Computed values

bare Pt(111) surface, reaction SiCl4 → SiCl3* + Cl* (dissociative adsorption), lateral cell area of 1.07 nm² / rev-vdW-DF2//r2SCAN+rVV10 (remark: r2SCAN+rVV10 missed its lab check on barriers; its electronic state is in doubt) / activation barrier (from the adsorbed state) 0.02 eV / transition-state energy (relative to the separated reactants) -0.39 eV / reverse barrier 0.87 eV / overall barrier (largest rise from any state to a later one) 0.02 eV
the gas-phase protolysis AlH(CH3O)(CH3) + CH3OH → AlH(CH3O)2 + CH4 / PBE0-D3(BJ)//ωB97X-D3(BJ) / reaction enthalpy at 298 K -129.9 kJ/mol
TiSi₂ in Cmcm, No. 63, substitutional Fe impurity at the Ti site (Fe(Ti)) / RPBE on r2SCAN geometries (remark: not checked against measurements) / solution energy (against bulk Fe and bulk Ti) 2.34 eV
rutile SnO₂, Ta-N pair (Ta(Sn)–N(O)), minimum-energy configuration at every charge state / HSE06 (remark: not checked against measurements) / change in formation energy at a hydrostatic volume change of -1.5% (charge 0) -1 meV / change in formation energy at a hydrostatic volume change of +1.5% (charge 0) 3 meV / change in formation energy at -2% biaxial strain in the (001) plane (charge 0) 23 meV / change in formation energy at +2% biaxial strain in the (001) plane (charge 0) -10 meV / change in formation energy at -1% strain under uniaxial stress along [100] (charge 0) 2 meV / change in formation energy at +1% strain under uniaxial stress along [100] (charge 0) -1 meV
amorphous gallium-zinc oxide (1:1 Ga:Zn), Zn atom (bonded to 4 O; 1.83 Å from the defect) at an O vacancy (charge +2; the missing O was bonded to 2 Ga and 1 Zn; nearest metals Zn at 1.8 Å, Ga at 2.0 Å, Ga at 2.4 Å, Ga at 3.0 Å and Zn at 3.2 Å) / r2SCAN (remark: not checked against measurements; a learned potential made the glass; without the cell's charged background, about 0.2 eV higher per unit of positive charge; with the core hole its sign may differ) / initial-state Zn 1s binding-energy shift (relative to its element's mean in the defect-free film) 0.34 eV / initial-state Zn 1s binding-energy shift (relative to the same atom without the defect) 0.23 eV
a shorted capacitor of polar (Pca21) Hf0.5Zr0.5O2 (001) between Ti-ended TiC(111) electrodes, 8 cation planes thick, ordered alloy, rock-salt TiC strained to fit the film, abrupt single-domain model, polarization counted from cubic fluorite / PBEsol on r2SCAN+rVV10 geometries (remark: the same calculation in r2SCAN+rVV10 missed its lab check; includes any change in the interface's bonding) / change in the electron barrier on polarization switching (pointing away from the electrode minus toward it) 0.42 eV
(110)-oriented silicon in which every top surface atom carries one H atom, etch step (*Si)Si(OH)3 + H2O(g) + H2O(g) → *SiH + H2O(g) + Si(OH)4(g) (H2O breaking the last Si-Si back bond, with a second H2O as the proton's relay; once the site has reacted with 2 H2O), 1.25 nm² slab model / HSE06-D3(BJ)//r2SCAN+rVV10 with a CCSD(T) cluster correction (remark: not checked against measurements; may include the relief of strain in an etched pit) / reaction energy (from the separated reactants to the separated products) -2.45 eV / reaction energy (from the separated reactants to the adsorbed products, before desorption) -3.15 eV / desorption energy of both gaseous products 0.70 eV
monoclinic HfO₂, S-Nb pair (S(O)–Nb(Hf)), charge -1, spin 1, on the O site with 3 Hf at a mean 2.08 Å, about C1 symmetry, nucleus: Hf with 6 O at 2.04 to 2.34 Å and 1 S at 2.37 Å, 4.41 Å from the atom with the most spin / PBEsol on HSE06 geometries (remark: hardly checked against measurements for such a metal; the isotropic part lacks core polarization) / isotropic ¹⁷⁷Hf hyperfine coupling a 9.54 MHz / axial ¹⁷⁷Hf hyperfine coupling b (A∥ = a + 2b) 0.74 MHz
fluorinated α-Al2O3(0001), with 10.2 F per nm², reaction Al(SCH3)* + 2 F* → Al vacancy + AlF2(SCH3)(g) at a top Al atom (originally bonded to 3 F and 3 O), in a rebuilt form of the surface, 1.37 nm² cell / RPBE//r2SCAN+rVV10 (remark: not checked against measurements; the surface has many rebuilt forms, and lower ones may exist) / desorption energy of the etch product 3.20 eV
hexagonal GaN, Sn-O pair (Sn(Ga)–O(N)), charge 0, Cs symmetry, local vibrational mode: the only one, in a phonon gap / RPBE at r2SCAN's lattice (remark: its lab check passed, but had no case like this) / harmonic wavenumber 348 cm-1
low quartz (SiO₂), Zr-Zr pair (Zr(Si)–Zr(Si)), total magnetic moment 0 μB for q = 0 and 1 μB for q = -1, metastable configuration at q = -1 / DD-r2SCAN (remark: the same atoms are lower as another defect; the pair isn't bound at some charges) / transition level above valence band (0/-1) 9.13 eV / transition level below conduction band (0/-1) 1.45 eV
amorphous phase of In-Ga-Zn-O with 2:1:2 cation stoichiometry, O atom (bonded to 3 In and 1 Zn; 3.29 Å from the defect) at interstitial H (charge -1; as a hydroxyl; nearest metals Zn at 2.4 Å, In at 2.5 Å, Zn at 2.7 Å, In at 2.9 Å and In at 3.0 Å) / HSE06 on r2SCAN geometries (remark: such values missed their lab check; a learned potential made the glass; it may ionize in a larger cell; metals trap two of the electrons, and in HSE06 such forms are almost never as stable as charge +1) / quadrupole coupling C_Q of ¹⁷O 2.39 MHz
amorphous phase of In-Ga-Zn-O with 5:1:6 cation stoichiometry, Ga atom (bonded to 5 O; to 4 O without the defect; 3.27 Å from the defect) at an O vacancy (charge +2; the missing O was bonded to 4 Zn; nearest metals Zn at 2.0 Å, Zn at 2.1 Å, Zn at 2.1 Å, Zn at 2.3 Å and Ga at 3.3 Å) / LAK on r2SCAN geometries (remark: such values missed their lab check; a learned potential made the glass) / quadrupole coupling C_Q of ⁷¹Ga -15.7 MHz
uncovered (0001) surface of the hexagonal phase of La₂O₃, ordered monolayer of the carboxylic acid C13H26O2 (R-COOH → RCOO* + H*, R = dodecyl, H* on a surface anion), areal density 2.99 nm⁻², 2-molecule supercell / rev-vdW-DF2 (remark: this kind of calculation missed its lab check; includes a rearrangement of the surface) / monolayer thickness (from the uncoated surface's top atom to the molecules', not counting H) 10.0 Å
interstitial copper near the interface of SiO₂ on Si₃N₄, 0.5 Å into the amorphous SiO2 from interface 2, bonded to 2 N + 2 O at charge +2, bonded to 1 N + 1 O + 2 Si at charge -1 / HISS (remark: one site in one model; not converged with the cell's size; its depth differs with its charge; the same calculation in HSE06 missed its lab check) / transition level above valence band of amorphous Si3N4 (+1/-1) 3.73 eV
bare Ru(0001) surface, band of the bend of SiH bonded to three Ru (the lower in wavenumber of 2 such; one mode per cell) at the reacting site after the step SiH3(NiPr2) → SiH3* + NiPr2*, A_cell = 1.0 nm² / PBEsol (remark: not checked against measurements; the product may have lower forms) / infrared intensity (per cell, field normal to the surface) 2.6 km/mol